First-principles data

| Formula | Space group | System | lab value | Method | Remark | Result |
|---|---|---|---|---|---|---|
| breyite (monocalcium silicate) | P1̄ | Pd substitutional on Si (site 2 of 3), 1 of 6 replaced | - | DFT-PBEsol | - | computed HOMO-LUMO energy gap ΔEHL 0.828 eV |
| trigonal discandium carbide (Sc₂C) | P3̄m1 | (112̄0) surface plane, 11.5 Å slab | - | DFT-PBEsol | - | vacuum work function 3.06 eV |
| tetragonal GaZnTiHf | I4̄m2 | neutral Zn-on-Ti antisite, calculated in a cell of 32 atoms | - | DFT (r2SCAN) | - | mean outward relaxation of the nearest neighbours around the defect -0.015 Å; maximum displacement of a host atom from its unrelaxed position 0.075 Å |
| tetragonal MoW₆Nb | P4/mmm | neutral Mo-on-Nb antisite, calculated in a cell of 32 atoms | - | hybrid DFT (HSE06) | - | D(E) averaged from about 0.4 eV below to about 0.4 eV above EF 0.317 states/eV per atom |
| monoclinic Ga₄AlNP₄ | Cm | - | - | PET-MAD-S 1.6 (machine-learned potential) | - | ΔEf -0.52 eV/atom |
| cubic InPd₂Zr (110) surface | Fm3̄m | 4.6 Å slab | bulk InPd2Zr (Heusler, Fm-3m): band gap 0 eV (a metal, no gap) | DFT (LDA) | - | computed band-gap energy 0.00 eV |
| CsRbTlSb | Imm2 | (010) surface, 9.3 Å film | - | DFT (r2SCAN) | - | computed Eg^dir 0.523 eV |
| Heusler Co₂MnSi | Fm3̄m | - | ordered moment 3.57 μB (Heusler, for Mn) | r²SCAN+rVV10 | - | D(E) averaged from about 0.4 eV below to about 0.4 eV above EF 0.303 states/eV per atom; max. atomic spin moment ms 3.135 Bohr magnetons |
| tetragonal Ag₄LaMg₅ | P4/mmm | - | - | r²SCAN+D3(BJ)-ATM | - | D(E) averaged from about 0.4 eV below to about 0.4 eV above EF 0.419 states/eV per atom |
| cubic zinc dioxide (ZnO₂) | Pa3̄ | (001) surface plane, 7.3 Å slab | - | WC | - | ionisation energy 5.13 eV |
| tetragonal AgLuTe₂ (001) surface | P4̄2₁m | 9.2 Å slab | - | r²SCAN+D3(BJ)-ATM+SOC | doubtful: it includes the strain energy of another functional's geometry | surface energy γ 0.48 J/m^2 |
| tetragonal Rh₄Ir₅ (100) surface | I4/mmm | 12.1 Å slab | - | DFT (r2SCAN) | - | D(E) averaged from about 0.2 eV below to about 0.2 eV above EF 1.209 states/eV per atom |
| orthorhombic HgCd₄SSe₄ (100) surface | Imm2 | 4.3 Å slab | - | DFT (r2SCAN) | - | electron affinity 4.02 eV |
| tetragonal AlInMg₆ | P4/mmm | Sn substitutional on Mg (next to 4 In and 8 Mg), 1 of 24 replaced | - | BLYP | doubtful: it includes the strain energy of another functional's geometry | substitution energy 0.26 eV |
| L12 FePd3 | Pm-3m | Bi substituting for Fe, 1 in 8 | - | hybrid DFT (HSE06) | - | D(E) averaged from about 0.4 eV below to about 0.4 eV above EF 0.382 states/eV per atom; spin polarisation of the electronic states near the Fermi level -31.72 %; total spin magnetic moment of the cell 31.74 Bohr magnetons; max. atomic spin moment ms 3.873 Bohr magnetons |
| TiPd | - | (010) film, about 11 Å thick (on the ordered crystal's own axes), with Au for the outermost Pd | - | DFT (r2SCAN) | - | D(E) averaged from about 0.2 eV below to about 0.2 eV above EF 1.180 states/eV per atom |
| rhombohedral Ga₂CaP₂O₇ | R32 | - | - | hybrid DFT (HSE06) | - | reciprocal of the direction-averaged inverse hole effective mass 1.806 m_0 |
| orthorhombic Sn₄NiLa₂ (110) surface | Amm2 | 8.0 Å slab | - | DFT-PBEsol | - | computed band-gap energy 0.00 eV |
| trigonal Zn₈SSe₇ | P3m1 | neutral Se vacancy (site 5 of 7), calculated in a cell of 48 atoms | - | DFT (r2SCAN) | - | mean outward relaxation of the nearest neighbours around the defect -0.398 Å; maximum displacement of a host atom from its unrelaxed position 0.659 Å |
| orthorhombic ZnTiZr₄ (100) surface | Cmmm | 10.8 Å slab | - | hybrid DFT (HSE06) | - | D(E) averaged from about 0.2 eV below to about 0.2 eV above EF 1.026 states/eV per atom |
| orthorhombic OsPuB₄ (010) surface | Cmmm | 9.4 Å slab | - | hybrid DFT (HSE06) | not the ground state | magnetic moment per atom 0.72 Bohr magnetons per atom |
| orthorhombic calcium tellurate (CaTeO₄) | Pbcn | Y substitutional on Ca, 1 of 8 replaced | - | DFT (r2SCAN) | - | a-axis length 5.199 Å; unit-cell parameter b 12.69 Å; lattice parameter c 5.056 Å; mean distance between the dopant and its 6 nearest neighbours 2.315 Å; volume change per atom 0.366 % |
| AgCuIn2Se4 | I-42m | (100) surface, 5.9 Å film | - | DFT-PBEsol | - | surface energy γ 0.77 J/m^2 |
| perovskite ytterbium orthochromite | - | neutral Li at an interstitial site, calculated in a cell of 40 atoms | - | DFT-PBEsol | - | maximum displacement of a host atom from its unrelaxed position 0.311 Å |